Calculated properties

We ran r²SCAN on SrCaPtAu [Amm2] and found that its nearest neighbours (Pt–Au) is 2.83 Å, its nearest neighbours (Sr–Pt) is 3.08 Å and its nearest neighbours (Ca–Pt) is 3.12 Å. We ran r²SCAN on CaScF₅ [C2/c] and found that its nearest neighbours (Sc–F) is 1.97 Å and its nearest neighbours (Ca–F) is 2.20 Å. We ran r²SCAN on YAgGa₅ [P4/mmm] and found that its nearest neighbours (Ag–Ga) is 2.64 Å, its nearest neighbours (Ga–Ga) is 2.86 Å and its nearest neighbours (Y–Ga) is 2.99 Å. When CsTl₂AcBr₆ [R3] is calculated with r2SCAN+rVV10, the nearest neighbours (Ac–Br) is 3.03 Å, the nearest neighbours (Tl–Br) is 3.24 Å and the nearest neighbours (Cs–Br) is 3.50 Å. We ran r2SCAN+U on Tl₃CdMn₂F₉ [P3̄m1] and found that its nearest neighbours (Mn–F) is 2.11 Å, its nearest neighbours (Cd–F) is 2.22 Å and its nearest neighbours (Tl–F) is 3.02 Å. When LiLa₂Rh₄P₃ [P4̄m2] is calculated with r²SCAN, the nearest neighbours (Rh–P) is 2.34 Å, the nearest neighbours (Li–Rh) is 2.44 Å and the nearest neighbours (La–Rh) is 3.08 Å. We ran r2SCAN+rVV10 on LaH2I [P-3m1] and found that its nearest neighbours (La–H) is 2.38 Å and its nearest neighbours (H–I) is 3.24 Å. We ran r²SCAN on Ca₂ZnSn₂ [C2/m] and found that its nearest neighbours (Zn–Sn) is 2.71 Å and its nearest neighbours (Ca–Sn) is 3.26 Å. We ran r²SCAN on HfMo2 [I4/mmm] and found that its nearest neighbours (Mo–Mo) is 2.68 Å and its nearest neighbours (Hf–Mo) is 2.90 Å. When CoCu₃Ga₆ [P3m1] is calculated with r²SCAN, the nearest neighbours (Co–Ga) is 2.39 Å and the nearest neighbours (Cu–Ga) is 2.40 Å. We ran r2SCAN+rVV10 on C₁₂H₁₂CaN₂O₈ [P2₁/c] and found that its nearest neighbours (O–H) is 0.98 Å, its nearest neighbours (C–H) is 1.08 Å, its nearest neighbours (C–O) is 1.25 Å, its nearest neighbours (O–N) is 1.32 Å, its nearest neighbours (C–C) is 1.37 Å and its nearest neighbours (Ca–O) is 2.26 Å. We ran r²SCAN on BaCaZn₂ [Amm2] and found that its nearest neighbours (Zn–Zn) is 2.57 Å, its nearest neighbours (Ca–Zn) is 3.08 Å and its nearest neighbours (Ba–Zn) is 3.38 Å. We ran r2SCAN+rVV10 on YBiOSe₂ [P4/nmm] and found that its nearest neighbours (Y–O) is 2.27 Å and its nearest neighbours (Bi–Se) is 2.64 Å. We ran r²SCAN on Tl₃CuCd₂F₉ [C2/m] and found that its nearest neighbours (Cu–F) is 1.93 Å, its nearest neighbours (Cd–F) is 2.18 Å and its nearest neighbours (Tl–F) is 2.74 Å. When CaCoZn₁₁ [C2/m] is calculated with r²SCAN, the nearest neighbours (Co–Zn) is 2.50 Å, the nearest neighbours (Zn–Zn) is 2.50 Å and the nearest neighbours (Ca–Zn) is 3.10 Å. We ran r²SCAN on Sc₆C₂PSe₃ [C2/m] and found that its nearest neighbours (Sc–C) is 2.32 Å, its nearest neighbours (Sc–P) is 2.56 Å and its nearest neighbours (Sc–Se) is 2.66 Å. We ran r2SCAN+U on Sr₃FeGe₂O₉ [P3̄m1] and found that its nearest neighbours (Ge–O) is 1.89 Å, its nearest neighbours (Fe–O) is 1.95 Å and its nearest neighbours (Sr–O) is 2.69 Å. When KCd(OCN)3 [Pnma] is calculated with r²SCAN, the nearest neighbours (C–O) is 1.18 Å, the nearest neighbours (C–N) is 1.19 Å, the nearest neighbours (Cd–N) is 2.25 Å and the nearest neighbours (K–O) is 2.73 Å. When CaCuGa₆ [P4/mmm] is calculated with r²SCAN, the nearest neighbours (Ga–Ga) is 2.42 Å, the nearest neighbours (Cu–Ga) is 2.53 Å and the nearest neighbours (Ca–Ga) is 3.29 Å. We ran r²SCAN on Pd₄InAl₃ [R3] and found that its nearest neighbours (Pd–Al) is 2.55 Å and its nearest neighbours (Pd–In) is 2.69 Å. When Ce2Te7O17Br2 [P2/c] is calculated with r²SCAN, the nearest neighbours (Te–O) is 1.86 Å, the nearest neighbours (Ce–O) is 2.15 Å and the nearest neighbours (Te–Br) is 3.32 Å. When Rb₃Tl₂O₄ [C2/c] is calculated with r²SCAN, the nearest neighbours (Tl–O) is 2.22 Å and the nearest neighbours (Rb–O) is 2.84 Å. We ran r²SCAN on Ni₄Sn₃Sb₉ [Cm] and found that its nearest neighbours (Ni–Sb) is 2.53 Å and its nearest neighbours (Ni–Sn) is 2.57 Å. When FrPuSbO6 [C2/m] is calculated with r²SCAN, the nearest neighbours (Pu–O) is 1.96 Å, the nearest neighbours (Sb–O) is 1.96 Å and the nearest neighbours (Fr–O) is 3.26 Å. We ran r²SCAN on La3Pd2Ga2 [Pbcm] and found that its nearest neighbours (Pd–Ga) is 2.62 Å, its nearest neighbours (La–Pd) is 2.98 Å and its nearest neighbours (La–Ga) is 3.15 Å. We ran r²SCAN on CuAuSb₄ [P2₁/c] and found that its nearest neighbours (Cu–Sb) is 2.65 Å and its nearest neighbours (Au–Sb) is 2.77 Å. We ran r²SCAN on ZrGeAs [P4/nmm] and found that its nearest neighbours (Ge–Ge) is 2.61 Å and its nearest neighbours (Zr–As) is 2.77 Å. We ran r²SCAN on Ba₅PdAu₄ [P4/mmm] and found that its nearest neighbours (Ba–Pd) is 3.37 Å and its nearest neighbours (Ba–Au) is 3.43 Å. We ran r2SCAN+rVV10 on Li2BaGeSe3S [Cm] and found that its nearest neighbours (Ge–S) is 2.22 Å, its nearest neighbours (Ge–Se) is 2.35 Å, its nearest neighbours (Li–S) is 2.52 Å and its nearest neighbours (Ba–S) is 3.24 Å. When Cu₂SiO₃ [Cmc2₁] is calculated with r²SCAN, the nearest neighbours (Si–O) is 1.62 Å and the nearest neighbours (Cu–O) is 1.87 Å. We ran r²SCAN on WCoSi [Pnma] and found that its nearest neighbours (Co–Si) is 2.24 Å and its nearest neighbours (W–Si) is 2.53 Å. We ran r2SCAN+rVV10 on C₉H₁₀EuN₃O₉ [P1̄] and found that its nearest neighbours (C–C) is 1.38 Å and its nearest neighbours (Eu–O) is 2.31 Å.